DFT results

When orthorhombic Ba2InGaO5 in Imma is calculated with r2SCAN, the density is 6.33 g/cc, the formation energy ΔEcp relative to the most competing phases is -27 meV per atom and the cohesive energy per atom is 5.09 eV per atom.
We ran r2SCAN on cubic BaSiF6 in F-43m and found that its calculated electronic band gap is 8.78 eV.
We ran r2SCAN on orthorhombic NbNiSi in Pnma and found that its enthalpy of formation is -0.76 eV per atom.
When tetragonal RuTaO4 in I41md (element: Ru) is calculated with PBEsol+U+V (U and V by linear response), the band gap calculated with PBEsol+U+V is 2.66 eV.
We ran the study of a defect (r²SCAN, against HSE06's band edges) on O on H's site in La2NHCl2 in Ibam and found that its formation energy of the defect with the Fermi level at mid-gap, under growth conditions that favour it is 0.22 eV.
We ran r2SCAN on rhombohedral BaGdO2 in R-3m and found that its density is 7.81 g/cc, its formation energy ΔEcp relative to the most competing phases is 90 meV per atom, its cohesive energy per atom is 5.89 eV per atom and its density of states at the Fermi energy is 0.30 per eV per atom.
We ran r2SCAN on AlF3 in Pm-3m and found that its enthalpy of formation is -3.86 eV per atom. As measured, AlF3 (R-3c) has a formation enthalpy of -1510.4 kJ/mol, or -3.9136 eV/atom (single crystal, 298.15 K, fluorine combustion calorimetry).
We ran an optimally tuned hybrid with spin-orbit coupling on tetragonal MgBeSn2As4 in I-4 and found that its calculated electronic band gap is 1.22 eV.
When trigonal BaMgO2 in P3121 is calculated with r2SCAN, the density is 4.74 g/cc, the formation energy ΔEcp relative to the most competing phases is 55 meV per atom and the cohesive energy per atom is 5.17 eV per atom.
We ran HSEsol on monoclinic Mg8Cd8OSe8S7 in Cm and found that its enthalpy of formation is -1.15 eV per atom.
When β-Ga2O3 in C2/m is calculated with G0W0 with the Bethe-Salpeter equation (from r²SCAN), the G0W0-BSE energy of the first direct exciton is 4.70 eV and the calculated excitonic binding energy entering the optical bandgap is 0.24 eV.
We ran PBEsol on a fluorine interstitial (F_i) in half-Heusler NiZnSb and found that its binding energy of an extra fluorine atom to the host lattice is 0.82 eV, its relaxation volume Ω_rel of an interstitial fluorine atom is 6.4 Å^3 and its difference in total cell magnetic moment (with minus without one interstitial F atom) is 0.00 μ_B.
We ran r2SCAN on ScV2O4 in I41/amd and found that its B0 is 189 GPa.
We ran r2SCAN on orthorhombic Y3ZnSi2 in Pnma and found that its volume per atom is 22.7 Å^3/atom.
We ran r2SCAN on the neutral niobium vacancy (VNb) in tetragonal Nb3Ga2 in P4/mbm and found that its change in total supercell magnetisation on introducing a vacancy is 0.00 μ_B.
When monoclinic Fe5Ga3Ge2 in P21 is calculated with r2SCAN, the maximum local moment m_max is 2.37 μ_B, the magnetization is 0.88 T, the unsigned degree of spin polarisation at EF is 41 % and the E(lowest non-FM order) − E(FM) is 9 meV per magnetic atom.
We ran r²SCAN+rVV10 on the (11-20) surface of Pd6Te in R-3m and found that its γ_surf is 1.49 J/m2.
We ran r²SCAN+rVV10 on triclinic PtB26N27 in P1 and found that its B0 is 135 GPa.
We ran RPBE on tetragonal MnZn2Ga(111) in P4/mmm and found that its RPBE-calculated hydrogen adsorption energy ΔE_H* is 0.01 eV, its ΔE_OH* (RPBE) is -0.14 eV and its difference in adsorption energy (H minus OH) calculated with the RPBE functional is 0.14 eV.
When triclinic Sr7Cu16VO24 in P1 is calculated with r²SCAN+U, the volume per atom is 12.9 Å^3/atom.
We ran RPBE on the (221) surface of MgNi4As2 in P42/mnm (slab: large) and found that its RPBE-calculated hydrogen adsorption energy ΔE_H* is -0.48 eV, its ΔE_CH3* (RPBE) is 0.87 eV and its difference in adsorption energy (H minus CH3) calculated with the RPBE functional is -1.35 eV.
When tetragonal Ti8CN4 in P-4m2 is calculated with PBEsol, the B0 is 217 GPa.
When cubic NbIn15As16 in I-43m is calculated with HSE06, the calculated electronic band gap is 0.38 eV.
When monoclinic SrCoRuO5 in C2/c is calculated with r2SCAN, the net spin moment is 0.12 μB/atom.